Simulation summary

crystal, symmetry, functional, result
In15GaSn4, P4/mmm, r²SCAN, field gradient Vzz (Ga) -1.34 ×10²¹ V/m²; field gradient's asymmetry (Ga) 0.00; quadrupole coupling size (Ga) 5.52 MHz; highest NQR line (Ga) 2.76 MHz
monoclinic Ca3In2Rh, "C2/c, #15", r²SCAN, formation energy -0.48 eV/atom
RbFeBr4, P21/m, HSE06, sizes of the largest moments within atomic spheres (Fe) 3.93 μB; sizes of the largest moments within atomic spheres (Br) 0.14 μB
tetragonal AgNSc3, "I4/mcm, #140", r²SCAN, volume 17.1 Å³/atom
Sr2LaPuO6, P21/c, r²SCAN, electron density of states mass 34 m_e; effective density of conduction states at 300 K 5e+21 per cm³; distance to the next conduction band of its spin 0.00 eV; hole mass 8.6 m_e; hole density of states mass 7.2 m_e; effective density of valence states at 300 K 4.8e+20 per cm³
Ba3GeAs4, Pnma, r2SCAN+rVV10, electron mass (along b) 0.26 m_e; electron mass (along c) 3.8 m_e; electron mass (along a) 4.2 m_e
InCr2S4, Fd-3m, r²SCAN, log moment slope with log volume 0.43; hydrostatic bulk modulus 83.3 GPa
monoclinic AsCsH2O3S, "Cm, #8", r2SCAN shifted to the HSE06 gap, refractive index at 589 nm (at 32° from a) 1.68; refractive index at 589 nm (along b) 1.68; refractive index at 589 nm (at 17° from c) 1.84
cubic Ba2O6OsPu, "Fm-3m, #225", HSE06, calculated least direct gap 0.33 eV
trigonal As2O8RbSb, "P-3, #147", r2SCAN with spin–orbit coupling, r2SCAN gap with the coupling 3.28 eV
tetragonal MnPdZn2, "I4/mmm, #139", r²SCAN, field gradient Vzz (Mn) 4.72 ×10²¹ V/m²; field gradient's asymmetry (Mn) 0.02; quadrupole coupling size (Mn) 37.7 MHz; highest NQR line (Mn) 11.3 MHz; field gradient Vzz (Pd) -2.94 ×10²¹ V/m²; field gradient's asymmetry (Pd) 0.39
monoclinic La2Na3PuSe6, "C2/m, #12", r2SCAN+rVV10, site moments (Pu) 4.82 μB